Within r2SCAN, molybdenum at a Σ5 coincidence-site-lattice symmetric tilt boundary in fcc Ir, (310) plane and [001] tilt axis (1.07 solute atoms/nm²) (remark: this method missed its lab check) is found to have a solute segregation energy from its most stable site in bulk Ir to the most favourable segregation site (negative for exothermic segregation) of -0.28 eV.